Calculated properties

crystal, space group, system, functional, remark, result
orthorhombic MgS, "Pmmn, #59", "Bi substituting for Mg (BiMg) (site 2 of 2), 1 out of 24", PBEsol+D3, -, net magnetic moment of the simulation cell (spin only) 1 μB; highest spin moment of any atom 0.241 μB
orthorhombic CuC2N3, "Cmcm, #63", "Se substituting for N (SeN) (next to 1 C), 1 out of 24", BLYP+D3(BJ), -, net magnetic moment of the simulation cell (spin only) 1 μB; highest spin moment of any atom 0.521 μB
SnSb2Te4, R-3m, "Ta substituting for Sn, 1 in 4", TASK, -, net magnetic moment of the simulation cell (spin only) 2.978 μB; highest spin moment of any atom 1.828 μB
orthorhombic Ca2BiAsO6, "Cmc2_1, #36", "Ti substituting for Bi (TiBi), 1 out of 4", PBEsol, -, net magnetic moment of the simulation cell (spin only) 1 μB; highest spin moment of any atom 0.518 μB
orthorhombic BaMg2S3, "Immm, #71", "neutral vacancy on the Ba sublattice (VBa), supercell size: 30 atoms", r²SCAN+D3(BJ)-ATM, doubtful, net magnetic moment of the simulation cell (spin only) 1.926 μB
α-AgGaO2, "R-3m, #166", "W substituting for Ga (WGa), 1 out of 7", PBEsol, "doubtful: the moment doesn't fit the electron count, so bands are partly filled on this k-mesh", net magnetic moment of the simulation cell (spin only) 1.673 μB; highest spin moment of any atom 1.013 μB
rhombohedral NaBe4As3, "R-3m, #166", "neutral vacancy on the As sublattice (VAs) (4-fold site), supercell size: 32 atoms", PBEsol+D3(BJ), -, net magnetic moment of the simulation cell (spin only) 1 μB; highest spin moment of any atom 0.068 μB
tetragonal GaAl5P6, "P-4m2, #115", "neutral vacancy on the P sublattice (VP) (site 2 of 3), supercell size: 48 atoms", PBEsol, doubtful, net magnetic moment of the simulation cell (spin only) 1 μB
orthorhombic NbVO5, "Pnma, #62", "Hf substituting for vanadium (Hf_V), 1 out of 4", r²SCAN+D3(BJ)-ATM, -, net magnetic moment of the simulation cell (spin only) 1 μB; highest spin moment of any atom 0.202 μB
tetragonal MgC2, "P4_2/mnm, #136", "Au substituting for Mg (AuMg), x_Au = 12.5%", PBEsol, "doubtful: the moment doesn't fit the electron count, so bands are partly filled on this k-mesh", net magnetic moment of the simulation cell (spin only) 0.653 μB; highest spin moment of any atom 0.216 μB
orthorhombic Ba2MnTe3, "Pnma, #62", "S substituting for Te (STe) (site 3 of 3), 1 out of 24", PBEsol, not the ground state, net magnetic moment of the simulation cell (spin only) 40 μB; highest spin moment of any atom 4.214 μB
Ba2CdAsBi, Cmc21, "Ge substituting for As, 1 in 6", PBEsol, doubtful, net magnetic moment of the simulation cell (spin only) 0.464 μB; highest spin moment of any atom 0.104 μB
orthorhombic Mg3MnO4, "Cmmm, #65", "neutral vacancy on the Mg sublattice (VMg) (site 2 of 2), supercell size: 32 atoms", WC, -, net magnetic moment of the simulation cell (spin only) 0.000 μB; highest spin moment of any atom 4.299 μB
chalcopyrite AgAlSe2, "I-42d, #122", "Ta substituting for Al (TaAl), 1 out of 8", r2SCAN, -, net magnetic moment of the simulation cell (spin only) 2 μB; highest spin moment of any atom 1.177 μB
orthorhombic MgCr2O4, "Cmcm, #63", "neutral vacancy on the O sublattice (VO) (next to 4 Cr), supercell size: 42 atoms", r2SCAN, not the ground state, net magnetic moment of the simulation cell (spin only) 36 μB; highest spin moment of any atom 2.557 μB
rhombohedral Ba2La2CoTe2O12, "R-3, #148", "neutral vacancy on the Te sublattice (VTe), supercell size: 38 atoms", GAM, "doubtful: the moment doesn't fit the electron count, so bands are partly filled on this k-mesh", net magnetic moment of the simulation cell (spin only) 5.072 μB; highest spin moment of any atom 2.739 μB
monoclinic Ga6AlAs4Sb3, "Cm, #8", "neutral Ga-on-As antisite (GaAs) (site 1 of 4), supercell size: 42 atoms", TPSSh, "doubtful: the moment doesn't fit the electron count, so bands are partly filled on this k-mesh", net magnetic moment of the simulation cell (spin only) 0.997 μB; highest spin moment of any atom 0.069 μB
monoclinic Ga3Al2P2As3, "Cm, #8", "neutral Al-on-As antisite (AlAs) (next to 3 Al and 1 Ga), supercell size: 30 atoms", r²SCAN+D4, -, net magnetic moment of the simulation cell (spin only) 2 μB; highest spin moment of any atom 0.284 μB
cubic Ba3GeO5, "P-43m, #215", "In substituting for Ge (InGe), 1 out of 4", r²SCAN+D3(BJ)-ATM, -, net magnetic moment of the simulation cell (spin only) 1 μB; highest spin moment of any atom 0.250 μB
Zn2SiO4, R-3, "Sb substituting for Zn (site 2 of 2), 1 in 12", r2SCAN, -, net magnetic moment of the simulation cell (spin only) 1 μB
rhombohedral Ti5Pt5Ge3Si2, "R3m, #160", "Au substituting for Pt (AuPt) (site 2 of 5), x_Au = 6.67%", BLYP, doubtful, net magnetic moment of the simulation cell (spin only) 0.988 μB; highest spin moment of any atom 0.246 μB
rhombohedral RbK2LaI6, "R3, #146", "neutral vacancy on the I sublattice (VI) (site 2 of 2), supercell size: 30 atoms", r2SCAN, -, net magnetic moment of the simulation cell (spin only) 1 μB; highest spin moment of any atom 0.295 μB
monoclinic KGeH3, "P2_1/m, #11", "In substituting for Ge (InGe), 1 out of 6", r²SCAN+rVV10, -, net magnetic moment of the simulation cell (spin only) 1 μB; highest spin moment of any atom 0.035 μB
CsKCdPb, Ama2, "In substituting for Pb, 1 in 8", LDA, doubtful, net magnetic moment of the simulation cell (spin only) 0.001 μB; highest spin moment of any atom 0.000 μB